With DFT-r2SCAN, we obtain for monoclinic TaMo3Se6Te2 (Cm) (-2% axial strain in the [100] direction) a density of electronic states g(E) within roughly 0.4 eV on either side of the Fermi level of 0.337 states/eV per atom.

With CHGNet 0.3.0 (machine-learned potential), we obtain for monoclinic Ti2CN (C2/m) (-1.5% axial strain in the [100] direction) an energy relative to the unstrained structure of 1.494 meV/atom and a stress along the uniaxial loading direction (positive for tension) of -3.163 GPa.

With SevenNet-l3i5 (machine-learned potential), we obtain for orthorhombic BaAgAlGa2 (Imm2) (remark: without LO-TO splitting) a highest Γ-point phonon frequency of 205 cm⁻¹.

Calculations on tetragonal CaCuO2 (P4/mmm) with BLYP yield a V/N of 12.6 Å³/atom.

With DFT-HSE06, we obtain for HgMnBr6 (C2/m) a maximum site-projected spin moment of 3.619 μB.

Calculations on rhombohedral KInI3 (R-3) with N12 yield a stiffness matrix element C13 of 8.45 GPa, a stiffness matrix element C33 of 14.31 GPa, a stiffness matrix element C44 of 5.39 GPa, an isotropic Poisson ratio (VRH) of 0.329, a longitudinal sound speed in the polycrystalline material of 2.055 km s⁻¹ and a transverse sound velocity vt of the polycrystalline aggregate of 1.037 km s⁻¹.

With rev-vdW-DF2, we obtain for triclinic C16H10O4S10 (P-1) a calculated min. direct gap of 0.679 eV.

With SOGGA, we obtain for trigonal W3TiS7Te (P3m1) a density of electronic states g(E) within roughly 0.4 eV on either side of the Fermi level of 0.165 states/eV per atom.

Calculations on triclinic C22H12S4 (P-1) with MS0 yield a calculated E_gap of 1.94 eV.

Calculations on cubic Cr4RhPt (F-43m) with PET-OMat-S (machine-learned potential) (remark: without LO-TO splitting) yield a highest Γ-point phonon frequency of 284 cm⁻¹.

With DFT-r2SCAN, we obtain for monoclinic BaMg2Si2O7 (C2/c) (+2% axial strain in the [100] direction) (remark: without LO-TO splitting) a highest Γ-point phonon frequency of 1040 cm⁻¹.

With DFT-r2SCAN, we obtain for monoclinic NaNiO2 (-1.5% equibiaxial strain in (001)) a net magnetic moment μ of 0.25 μ_B/atom.

Calculations on tetragonal FePt4Ni4 (I4/mmm) with MACE-MPA-0 (machine-learned potential) (remark: without LO-TO splitting) yield a highest Γ-point phonon frequency of 242 cm⁻¹.

With WC, we obtain for tetragonal ZrPd4Au4 (I4/mmm) a density of electronic states g(E) within roughly 0.2 eV on either side of the Fermi level of 0.271 states/eV per atom.

With DFT-r2SCAN, we obtain for rhombohedral In4Al3As4P3 (R3m) (under an applied pressure of 1.5 GPa) a volume change of -2.041 %.

Calculations on InZnVF6 (P312) (spins ferromagnetic) with TM (remark: doubtful: it includes the strain energy of another functional's geometry) yield an E_f of -2.42 eV atom⁻¹.